Simulation summary

cyclo[C(CH2CH3)(SiH3)CHCHCHCH](a) → cyclo[C(CH2CH3)(SiH2)CHCHCHCH](a) + H(a) step on a CoSi2(111) slab with Si termination by harmonic transition-state theory on RPBE//rev-vdW-DF2 (remark: the reactant is unbound in this method, so this means little) → log10 of the forward rate constant in s⁻¹ (200 °C) -0.6, log10 of the forward rate constant in s⁻¹ (300 °C) 1.1, log10 of the forward rate constant in s⁻¹ (400 °C) 2.4
amorphous In-Ga-Zn oxide (In:Ga:Zn = 5:1:3), O atom (bonded to 2 In and 1 Ga at 1.84 to 2.14 Å), defect-free, quenched sample 4 by HSE06 on r2SCAN geometries (remark: such values missed their lab check; a learned potential made the glass) → quadrupole coupling C_Q of ¹⁷O 5.98 MHz